foordite tin niobate ((001) biaxial strain, ε = -1.5%) was studied in r2SCAN meta-GGA, where its static k value equals 85.8.
In2SiGeO7 in #4 was studied in GGA-PBEsol, where its static k value equals 11.8.
Within GGA-PBEsol, B4PAsSb2 in Amm2 (remark: doubtful) is found to have a static k value of 11.4.
strontium yttrium niobate in #12 was studied in GGA-PBEsol, where its static k value equals 41.4. Experiment gives Sr(Y0.5Nb0.5)O3 (alloy, P21/c) a static permittivity of 32 (ceramic, at microwave frequencies).
Within r2SCAN+D3(BJ), Sc3In3Al2N8 in #10 is found to have a static k value of 44.8.
CsLaTe2O8 in #164 was studied in GGA-PBEsol, where its static k value equals 9.7.
Within GGA-PBEsol, spinel cadmium indium oxide in #227 (+2% biaxial strain parallel to (110), zero out-of-plane strain) (remark: doubtful) is found to have a static k value of 12.5.
K2Ba2AsP in P-4m2 was studied in r2SCAN meta-GGA, where its static k value equals 9.8.
Within r2SCAN meta-GGA, CsIrSe2 in #166 is found to have a static k value of 11.7.
BaIn2O4 in #11 was studied in r2SCAN meta-GGA, where its static k value equals 12.5.
Within r2SCAN+D3(BJ)-ATM, Ca2ThTe2S2 in #65 (remark: doubtful) is found to have a static k value of 14.1.
Within GGA-PBEsol, SnPbSi2O8 in C2/m (remark: doubtful) is found to have a static k value of 17.5.
Li2Zn2AsP in #8 (+2.4% strain along the [100] axis, no transverse cell relaxation) was studied in r2SCAN meta-GGA, where its static k value equals 21.0.
Ca2MgAsSb in Cmc21 (at 2 GPa) was studied in r2SCAN meta-GGA, where its static k value equals 14.3.
K2SrTa2O7 in I4/mmm (at 3 GPa) was studied in r2SCAN meta-GGA, where its static k value equals 35.0.
Within r2SCAN meta-GGA, CaZn4S5 in #119 is found to have a static k value of 8.8.